Computed values

With RPBE//r²SCAN+rVV10, we obtain for the reaction F* + H* → HF(g) (recombinative desorption) at the two atoms of one dimer (Si-F and Ge-H) on otherwise Cl-terminated Si(001)-(2×1) (2.36 nm² cell) (remark: not checked against measurements) a reaction energy (to the separated products) of 2.19 eV, a reaction energy (to the adsorbed products, before desorption) of 2.12 eV and a desorption energy of the gaseous product of 0.07 eV.

With G0W0@ωB97X-D3(BJ)//ωB97X-D3(BJ), we obtain for gaseous BH2Et (name: ethylborane) a binding energy of occupied level 1 (counted from the highest, with levels of like energy grouped) of 11.6 eV, a binding energy of occupied level 2 (counted from the highest, with levels of like energy grouped) of 12.0 eV, a binding energy of occupied level 3 (counted from the highest, with levels of like energy grouped) of 12.8 eV, a binding energy of occupied level 4 (counted from the highest, with levels of like energy grouped) of 13.7 eV, a binding energy of occupied level 5 (counted from the highest, with levels of like energy grouped) of 14.8 eV and a binding energy of occupied level 6 (counted from the highest, with levels of like energy grouped) of 15.5 eV.

Calculations on polar orthorhombic (Pca21) ZrO2 with La on 6.25% of the cation sites and Cl on 3.12% of the anion sites (stress-free, one quasi-random Zr30La2O62Cl2 cell, uniform polarization reversal with oxygen crossing the cation planes, through Pbcm) with r2SCAN (remark: not checked against measurements) yield a switching barrier of 114.9 meV per formula unit, an energy of the reversed state relative to the start, with the dopants left in place of 26.6 meV per formula unit and a spontaneous polarization (half the charge switched along c) of 63.3 μC/cm².

With PBEsol, we obtain for the band of the Hf-O stretch of O bonded to Hf and Mo (mixed with the Hf-O stretch of OH bonded to three Hf; the lower in wavenumber of 2 such; one mode per cell) at the reacting site after the step O-H* + O-MoO2Cl* → (O)2MoO2* + HCl (earlier: MoO2Cl2 binds at O-H and loses Cl as HCl) on hydroxylated monoclinic HfO2(-111), with 2.3 terminal OH and 2.3 bridging OH per nm² (1.3 nm² cell) (remark: such values missed their lab check in r2SCAN+rVV10; other bonds also changed, which the equation doesn't show; the product may have lower forms; less sure, as it couples to atoms that were held) a harmonic wavenumber of 442 cm-1.

With r²SCAN-D4//ωB97X-D3(BJ), we obtain for the gas-phase protolysis SnCl4 + (CH3)3CNH2 → Sn((CH3)3CNH)Cl3 + HCl a reaction enthalpy at 298 K of 57.3 kJ/mol.

With optB86b-vdW on r²SCAN geometries, we obtain for K on Si's site in TiSi2 in Fddd (rich limits set by the pure elements or spontaneous vacancies, ignoring other compounds) (remark: not checked against measurements) a solution energy (Ti-rich, K from bulk K) of 4.37 eV and a solution energy (Si-rich, K from bulk K) of 5.19 eV.

With HSE06 on r²SCAN geometries, we obtain for an O atom (bonded to 2 Ga and 1 Zn; 2.84 Å from the defect) at an O vacancy holding one H (charge -1; as H on metal; the missing O was bonded to 1 Ga and 3 Zn; nearest metals Ga at 1.8 Å, Zn at 2.0 Å, Zn at 2.0 Å, Zn at 2.6 Å and In at 3.3 Å) in amorphous multicomponent oxide with In, Ga and Zn cations in a mole ratio of 1:3:6 (remark: such values missed their lab check; a learned potential made the glass; it may ionize in a larger cell; metals trap two of the electrons, and in HSE06 such forms are almost never as stable as charge +1) a quadrupole coupling C_Q of ¹⁷O of 4.46 MHz.

With r²SCAN+rVV10, we obtain for the ZrSSe/HfSe<sub>2</sub> heterobilayer (ZrSSe on top, Se-Zr-S from the bottom) with the top layer slid 5/12 of the long cell diagonal from AbC CaB stacking (sites lettered from the bottom, anions in capitals, strained to a common lattice, AbC AbC is at 1/3) (remark: not checked against measurements) an energy relative to AbC AbC stacking of 12.67 meV per unit cell, an interlayer spacing between the facing atomic planes of 3.175 Å and an electrostatic potential step (vacuum above minus below) of 37.7 mV.

With PBEsol, we obtain for ZrO<sub>2</sub> in the tetragonal P42/nmc structure with Sc replacing 12.5% of the cations, charge-balanced by vacancies on 3.12% of the O sites (clamped to the polar phase's (001) plane at -2% biaxial strain, in its own lowest orientation, one quasi-random Zr28Sc4O62 cell) (remark: not checked against measurements) a mean optical permittivity of 5.48.

Calculations on a chromium-on-gallium substitution (Cr<sub>Ga</sub>) in cubic GaP (charge -2, spin 5/2, about Td symmetry, nucleus: Ga with 4 P at 2.31 to 2.38 Å, 3.83 Å from the atom with the most spin, mean of 12 alike) with HSE06 yield a net spin on the atom (in its Voronoi cell) of 0.026 electrons, a net s spin on the atom (in its PAW sphere) of 0.011 electrons, a net p spin on the atom (in its PAW sphere) of 0.007 electrons and a net d spin on the atom (in its PAW sphere) of 0.003 electrons.

With LAK on r²SCAN geometries, we obtain for an O atom (neighbours Ga at 1.83 Å (which has 4 O), Zn at 1.88 Å (2 O), In at 2.14 Å (5 O); 2.95 Å from the defect) at an O vacancy holding one H (charge 0; as H on metal; the missing O was bonded to 2 In, 1 Ga and 1 Zn; nearest metals Zn at 1.7 Å, Ga at 1.9 Å, In at 2.3 Å, In at 2.6 Å and In at 3.9 Å) in low-density non-crystalline InGaZnO<sub>4</sub> (mass density 5.24 g/cm³) (remark: a learned potential made the glass; this form is never the stable one in HSE06) a net s spin on the atom (in its PAW sphere) of 0.002 electrons and a net p spin on the atom (in its PAW sphere) of 0.034 electrons.

With RPBE//rev-vdW-DF2, we obtain for the reaction Rh(acac)(cod)* + O* → Rh(cyclo[CH2CH2CHCHCH2CHCHCH])(acac)* + OH* on Rh(211) precovered with 7.9 O per nm² (1.78 nm² cell, acac: acetylacetonate, cod: 1,5-cyclooctadiene) (remark: the surface itself rearranges; the layer rearranges into a higher form than its reference, and a lower one may exist) an activation barrier from the separately adsorbed reactants of 1.88 eV.

With RPBE-D3//r²SCAN+rVV10, we obtain for O3 adsorbed on Ge(100)-(2×1), with one SH and one H on each dimer, and every SH on the same side of the row (coverage 0.78 per nm², intact) (remark: not checked against measurements; at best metastable, as a reacted form is lower in r2SCAN+rVV10; a bond of the surface opens) an adsorption energy (negative if bound) of -0.84 eV.

With HSE06 on r²SCAN+rVV10 geometries, we obtain for Be/Ge co-substituted GaN in the layered hexagonal phase, kept flat, with cation-site fractions of 4.17% and 4.17%, respectively (stress-free, one quasi-random Ga44Be2Ge2N48 cell) (remark: not checked against measurements) an energy relative to the wurtzite phase of 478.7 meV per formula unit.

Calculations on the reaction TiCl3* → TiCl2* + Cl* (further dissociation; following TiCl4 → TiCl3* + Cl*; the grafted Ti is bonded to two O of the surface) on bare ZrO<sub>2</sub>(-111) slab of the monoclinic polymorph (1.33 nm² cell) with rev-vdW-DF2//r²SCAN+rVV10 (remark: not checked against measurements) yield an activation barrier of 0.07 eV and a reverse barrier of 0.16 eV.

With r²SCAN ΔSCF on r²SCAN+rVV10 geometries, we obtain for a surface Ru atom (bonded to 9 Ru, and to 2 C of the adsorbate; 0.1 Å above the adsorbate-free surface's top heavy atom; one of 2 alike) beside intact adsorbed (benzene)(1,3-cyclohexadiene)ruthenium on bare Ru(0001) (coverage 0.99 per nm²) (remark: its lab check passed, but had no case like this; partly dissociated, with a bond stretched by over 18%) a core-level Ru 3d5/2 binding energy (from the Fermi level, calibrated to one measured line) of 279.71 eV, a core-level Ru 3d5/2 binding-energy shift (relative to the substrate's own line) of -0.28 eV, an initial-state part of the Ru 3d5/2 shift (relative to the substrate's own line) of -0.32 eV and a final-state (screening) part of the Ru 3d5/2 shift (relative to the substrate's own line) of 0.04 eV.

With transition-state theory on r²SCAN+rVV10, we obtain for the reaction N-AlMe2* + NH2 → N-AlMe(NH2)* + Me (ligand's substitution by a radical; following N-H* + AlMe3 → N-AlMe2* + CH4; the grafted Al is bonded to one N and one NH2 of the surface) on AlN(10-10) with NH<sub>2</sub> on every surface Al and H on every surface N, one per atom (0.93 nm² cell) (remark: not checked against measurements) a log10 of the rate of crossing the barrier in s⁻¹ (from the gas at 1 Torr, per free site, 100 °C) of -6.7, a log10 of the rate of crossing the barrier in s⁻¹ (from the gas at 1 Torr, per free site, 200 °C) of -4.7, a log10 of the rate of crossing the barrier in s⁻¹ (from the gas at 1 Torr, per free site, 300 °C) of -3.4, a log10 of the rate of crossing the barrier in s⁻¹ (from the gas at 1 Torr, per free site, 400 °C) of -2.5, a log10 of the rate constant of crossing the barrier in s⁻¹ (from the adsorbed state, 100 °C) of -1.0 and a log10 of the rate constant of crossing the barrier in s⁻¹ (from the adsorbed state, 200 °C) of 1.8.

Calculations on solid Cr(C9H10O)(CO)3 (C9H10O has SMILES CC1COc2ccccc21) (molecular crystal, space group C2/c, 8 formula units per primitive cell) with r²SCAN-D4//rev-vdW-DF2 (remark: the same calculation in rev-vdW-DF2 missed its lab check on differences between like compounds) yield a static sublimation energy (no vibrations) of 107.8 kJ/mol, a sublimation enthalpy at 298 K (estimated as the static energy minus 2RT) of 102.9 kJ/mol and a D4 dispersion part of the static sublimation energy of 57.5 kJ/mol.

With PBEsol on rescaled r²SCAN geometries, we obtain for a free-standing 1.3 nm thick (0001) film of TaN in P-6m2 (9 atomic layers, both faces Ta-terminated, with 6.7 F atoms/nm² adsorbed in an ordered layer on the top face) (remark: a slightly lower magnetic state may exist) a density of states at the Fermi level (per atom of the conductor) of 0.205 states/(eV atom).

With r²SCAN+rVV10, we obtain for Zn/Au(111) (single adatom, B step, triangular microfacet) a distance to the nearest Au atom (at the step's foot) of 2.53 Å, a Bader charge (at the step's foot) of 0.55 e and a magnitude of its Hirshfeld spin moment (at the step's foot) of 0.00 μB.

Calculations on AlAs (space group F-43m) doped with 6.8×10²⁰ cm⁻³ Zn occupying 3.12% of the Al sublattice (periodic array of neutral dopants, at the undoped r2SCAN lattice) with r2SCAN (remark: the same calculation in HSE06 missed its lab check) yield a change from spin-orbit coupling in the optical effective mass (undoped host with as many holes in rigid bands) of 25 %.

With r2SCAN, we obtain for an O atom (bonded to 3 Ga; 3.84 Å from the defect) at interstitial H (charge -1; as a hydroxyl; nearest metals Ga at 2.4 Å, Ga at 2.5 Å, Ga at 2.7 Å, Ga at 3.3 Å and Ga at 3.3 Å) in amorphous Ga2O3 (remark: not checked against measurements; a learned potential made the glass; metals trap two of the electrons; includes a lasting rearrangement of the glass; without the cell's charged background, about 0.2 eV higher per unit of positive charge; with the core hole its sign may differ) an initial-state O 1s binding-energy shift (relative to its element's mean in the defect-free film) of 0.20 eV and an initial-state O 1s binding-energy shift (relative to the same atom without the defect) of 0.10 eV.

With B3LYP-D4/C-PCM, we obtain for the intermediate of the Ga(NH<sub>2</sub>)<sub>2</sub>(NH<sub>3</sub>)-NHGa(NH<sub>2</sub>)<sub>2</sub>(NH<sub>3</sub>) + F⁻ reaction (Ga–N cleavage, aqueous, GaN cluster model) (3 further explicit waters, etchant at 1 mol/L, a path on which the metal first binds the new group; at this point: with the bond whole and a new group other than water on the metal) a Ga-N distance (bond to the leaving group) of 2.094 Å.

Calculations on Mg/Ge co-substituted GaN in the layered hexagonal phase, kept flat, with cation-site fractions of 25% and 25%, respectively (stress-free, one quasi-random Ga24Mg12Ge12N48 cell) with PBEsol (remark: not checked against measurements) yield a lattice constant a of 3.376 Å and a lattice constant c of 4.528 Å.